First-principles data

compound	system	functional	remark	result
a-Si3N4 with 4.3 NH2/nm² and 4.3 NH/nm²	reaction N-H* + HfCp(NMe2)3 → N-Hf(C5H5)(NMe2)2* + HNMe2 (HfCp(NMe2)3 = (cyclopentadienyl)tris(dimethylamido)hafnium) at a full inhibitor layer of octylphosphonic acid (bound by OctPO3H2 + NH2* → PC8H18O3* + NH3; 4.3 per nm²), 1.16 nm² surface unit cell	r2SCAN+rVV10	not checked against measurements; from a constrained structure, not a true saddle; its edge-sharing tetrahedra may be unusually reactive; one patch of a glass that a learned potential made; other bonds change too; the slab has a lower form	E_TS relative to the separated reactants 13.73 eV; activation energy from the adsorbed state 14.33 eV; change in transition-state energy due to the inhibitor (inhibited − uninhibited, most favorable site on each) 14.21 eV
Si0.5Ge0.5(100), with OH on each dimer's Si and H on its Ge, on alternate sides of the row	reaction Ge-H* + Ru(EtCp)2 → Ge-Ru(EtCp)* + EtCpH (Ru(EtCp)2 = bis(ethylcyclopentadienyl)ruthenium), 1.22 nm² cell, gas at 10 Pa	transition-state theory on optB88-vdW//r2SCAN+rVV10	not checked against measurements; one random arrangement of the alloy	Arrhenius activation energy for product desorption into the gas phase at 250 °C 1.67 eV; log10 of the first-order rate constant for desorption of the gaseous product in s⁻¹ at 250 °C 3.3
a-Al2O3 with a surface OH coverage of 7.2 per nm²	H2 adsorbed on a full inhibitor layer of 1-octanethiol (bound by OctSH + OH* → C8H17S* + H2O; 4.5 per nm²), 1.11 nm² surface unit cell	r2SCAN+rVV10	one patch of a glass that a learned potential made; the slab has a lower form	change in the cell's dipole moment on adsorption (positive if its positive end points outward) -0.01 e Å; zero-point energy (ZPE) contribution to the adsorption energy 0.09 eV; harmonic entropy change of adsorption, ΔS_ads(250 °C, 1 bar) -95 J/(mol K)
model native oxide of W: a-WO3, 4.1 OH nm⁻²	reaction Mo(cht)(CO)3 → Mo(cht)(CO)2* + CO (Mo(cht)(CO)3 = tricarbonyl(cycloheptatriene)molybdenum), 1.46 nm² periodic slab, gas held at 10 Pa	transition-state theory on HSE06-D3(BJ)//r2SCAN+rVV10	r2SCAN+rVV10 missed its lab check on sticking probabilities; a structure isn't fully relaxed; one patch of a glass that a learned potential made; the path was followed in a higher electronic state	log10 of the net rate per site in s⁻¹ at 150 °C, ignoring competing reactions -11.3; log10 of the net rate per site in s⁻¹ at 250 °C, ignoring competing reactions -9.2; log10 of the net rate per site in s⁻¹ at 350 °C, ignoring competing reactions -7.8; log10 of the net rate per site in s⁻¹ at 450 °C, ignoring competing reactions -6.8
amorphous SiO2 with 4.1 OH per nm²	Mo(CO)6 adsorbed on a full inhibitor layer of octylphosphonic acid (bound by OctPO3H2 + OH* → PC8H18O3* + H2O; 4.1 per nm²), 1.45 nm² cell	transition-state theory on rev-vdW-DF2//r2SCAN+rVV10	not checked against measurements; one patch of a glass that a learned potential made; the slab has a lower form; with estimated vibrations	log10(k_des/s⁻¹) for molecular desorption at 150 °C 12.8
H-passivated Ge(100)-2×1 with each dimer atom bonded to one H	reaction Ge-H* + MoCl5 → Ge-Cl* + MoHCl4, 1.28 nm² surface unit cell	HSE06-D3(BJ)//r2SCAN+rVV10	not checked against measurements; its electronic state is in doubt	reaction energy with the products still adsorbed, referenced to the separated reactants -1.23 eV; by-product desorption energy 1.00 eV
aminated monoclinic HfO2(001) surface with 3.8 NH2 and 3.8 OH groups per nm² (all in bridging sites)	reaction Mo(CO)6 → Mo(CO)5* + CO, 1.06 nm² periodic slab, gas held at 10 Pa	transition-state theory on rev-vdW-DF2//r2SCAN+rVV10	this method missed its lab check on sticking probabilities; the slab has a lower form	Arrhenius E_a of the reaction from the adsorbed state at 250 °C 1.34 eV; log10 of the forward rate constant from the adsorbed state (s⁻¹) at 250 °C 0.1; common logarithm of the rate coefficient for the reverse process (per second) at 250 °C 8.5; log10 of the reaction probability at 250 °C -13.8
(0001)-oriented wurtzite ZnO with a hydroxyl-terminated surface carrying 5.6 bridged OH groups/nm²	MoCl5 adsorbed, 1.08 nm² surface unit cell	transition-state theory on rev-vdW-DF2//r2SCAN+rVV10	not checked against measurements; includes a rearrangement of the surface; the polar slab has an unscreened field	Arrhenius activation energy of molecular desorption at 250 °C 4.21 eV; log10(k_des/s⁻¹) for molecular desorption at 150 °C -32.2; log10(k_des/s⁻¹) for molecular desorption at 250 °C -22.6; log10(k_des/s⁻¹) for molecular desorption at 350 °C -16.1; log10(k_des/s⁻¹) for molecular desorption at 450 °C -11.4
Ru(10-10) (clean surface)	MoCl5 adsorbed, 0.92 nm² surface unit cell	transition-state theory on r2SCAN+rVV10	r2SCAN+rVV10's magnetism here may be an artefact	Arrhenius activation energy of molecular desorption at 250 °C 7.24 eV; lg(A/s⁻¹) for desorption of the undissociated molecule, T = 250 °C 19.1; log10(k_des/s⁻¹) for molecular desorption at 150 °C -67.3; log10(k_des/s⁻¹) for molecular desorption at 250 °C -50.7; log10(k_des/s⁻¹) for molecular desorption at 350 °C -39.5; log10(k_des/s⁻¹) for molecular desorption at 450 °C -31.5
Mo(110) with a (2×1) array of threefold-coordinated O adatoms at a coverage of 0.5 ML	reaction [C2H6N]* + Ru(EtCp)2 → EtCp* + [C2H6N]Ru(EtCp) (Ru(EtCp)2 = bis(ethylcyclopentadienyl)ruthenium) at a full inhibitor layer of (dimethylamino)trimethylsilane (bound by SiMe3(NMe2) → SiC3H9* + C2H6N*; 1.1 per nm²), 1.82 nm² periodic slab, gas held at 10 Pa	transition-state theory on rev-vdW-DF2//r2SCAN+rVV10	not checked against measurements; a structure isn't fully relaxed; from a constrained structure, not a true saddle; the products lie above the transition state; with estimated vibrations	log10 of the net rate per site in s⁻¹ at 150 °C, ignoring competing reactions -32.7; log10 of the net rate per site in s⁻¹ at 250 °C, ignoring competing reactions -25.8; log10 of the net rate per site in s⁻¹ at 350 °C, ignoring competing reactions -21.3
TiN(111), with a full layer of O in the places of the next N, and H on one O in three, carrying the product of O-H* + Ru(EtCp)2 → O-Ru(EtCp)* + EtCpH	reaction Ru(EtCp)* + H2 → RuH* + EtCpH, 0.93 nm² surface unit cell	r2SCAN+rVV10	not checked against measurements; a structure isn't fully relaxed; the precursor's own reaction is doubtful	reaction energy with the products still adsorbed, referenced to the separated reactants 0.52 eV; E(separated products) − E(separated reactants) 2.70 eV; by-product desorption energy 2.17 eV
Cu(111) (clean surface)	reaction Hf(NMe2)4 → Hf(NMe2)3* + NMe2* (Hf(NMe2)4 = tetrakis(dimethylamido)hafnium) at a full inhibitor layer of butyltrihydroxysilane (bound by Si(nBu)(OH)3 → SiC4H11O3* + ½ H2; 5.4 per nm²), less one molecule per cell,, 1.48 nm² periodic slab, gas held at 10 Pa	transition-state theory on r2SCAN+rVV10	not checked against measurements; a surface atom is drawn up, over an unknown barrier; from a constrained structure, not a true saddle; the inhibitors move aside, over an unknown barrier; the reference layer relaxed to a lower form; with estimated vibrations	log10(A / s⁻¹) for the reaction from the adsorbed state at 250 °C 9.9; log10 of the forward rate constant from the adsorbed state (s⁻¹) at 250 °C -31.3
bare W(110)	HfCl4 adsorbed on a full inhibitor layer of pyridine (bound by pyridine → C5H4N* + ½ H2; 4.7 per nm²), 1.48 nm² cell	optB88-vdW//r2SCAN+rVV10	not checked against measurements; the inhibitors move aside, over an unknown barrier	molecular adsorption energy, E(surface + molecule) − E(surface) − E(molecule) -0.83 eV
hydroxylated rutile SnO2(110), with 4.7 terminal OH and 4.7 bridging OH per nm²	reaction O-[C3H9Si]* + Ru(EtCp)2 → O-Ru(EtCp)* + [C3H9Si]EtCp (Ru(EtCp)2 = bis(ethylcyclopentadienyl)ruthenium) at a full inhibitor layer of (dimethylamino)trimethylsilane (bound by SiMe3(NMe2) + H* → SiC3H9* + C2H7N; 2.3 per nm²), 1.29 nm² cell, gas at 10 Pa	transition-state theory on r2SCAN+rVV10	not checked against measurements; from a constrained structure, not a true saddle; sensitive to the slab's thickness; with estimated vibrations	log10(A / s⁻¹) for the reaction from the adsorbed state at 250 °C 14.4; log10 of the forward rate constant from the adsorbed state (s⁻¹) at 250 °C -42.0
bare Co(0001)	dicarbonyl(cyclopentadienyl)cobalt adsorbed on a full inhibitor layer of acetylacetone (enol) (bound by Hacac → C5H7O2* + ½ H2; 2.7 per nm²), less one molecule per cell,, 1.47 nm² cell, gas at 10 Pa	transition-state theory on r2SCAN+rVV10	not checked against measurements; with estimated vibrations	log10 of the equilibrium fractional coverage of the molecular (non-dissociated) precursor state at 250 °C, ignoring its reactions 0.0
4H-SiC(0001), with one H on each top Si atom	reaction Si-H* + MoF6 → Si-F* + MoHF5, 0.98 nm² cell	r2SCAN+rVV10	on the hexagonally stacked one of this polytype's two terraces	net Bader charge of the reacting Si atom at the TS 2.85 e; net Bader charge of the reacting H atom at the TS -0.50 e; net Bader charge of the reacting Mo atom at the TS 3.07 e; net Bader charge of the reacting F atom at the TS -0.73 e
pristine NiSi(010) in the Pnma setting, where b is the smallest lattice parameter	reaction Ru(tmm)(CO)3 → Ru(tmm)(CO)2* + CO* (Ru(tmm)(CO)3 = tricarbonyl(trimethylenemethane)ruthenium) at a full inhibitor layer of butanethiol (bound by BuSH → C4H9S* + H*; 4.4 per nm²), 1.13 nm² surface unit cell	r2SCAN+rVV10	the slab has a lower form	reacting Ru-C distance at the transition state 3.16 Å; reacting C-Ni distance at the transition state 4.98 Å
Si(100)-(2×1) with one Si–NH2 and one Si–H per dimer and all Si–NH2 sites along the same edge of the row	reaction Si-H* + MoCl5 → Si-Cl* + MoHCl4 at a full inhibitor layer of butanethiol (bound by BuSH + NH2* → C4H9S* + NH3; 3.4 per nm²), 1.18 nm² periodic slab, gas held at 10 Pa	transition-state theory on r2SCAN+rVV10	not checked against measurements; from a constrained structure, not a true saddle; the true top may be higher; with estimated vibrations	log10 of the net rate per site in s⁻¹ at 250 °C, ignoring competing reactions -2.5; log10 of the net rate per site in s⁻¹ at 400 °C, ignoring competing reactions -2.4; log10 of the net rate per site in s⁻¹ at 550 °C, ignoring competing reactions -2.3
wurtzite CoO(0001) with 5.7 bridging OH per nm² (a model of cobalt's native oxide)	reaction [C4H9O3P]H* + MoCl5 → [C4H9O3P]MoCl4* + HCl at a full inhibitor layer of butylphosphonic acid (bound by BuPO3H2 → PC4H10O3* + H*; 2.8 per nm²), 1.40 nm² cell, gas at 10 Pa	transition-state theory on r2SCAN+rVV10	not checked against measurements; a chelated product may be lower; an unconfirmed saddle; its electronic state is in doubt; with estimated vibrations	common logarithm of the rate coefficient for the reverse process (per second) at 400 °C 12.8